## MgZn4O5 (space group I-4m2)
AM05 results
remark: doubtful: it includes the strain energy of another functional's geometry
enthalpy of formation: -1.6 eV per atom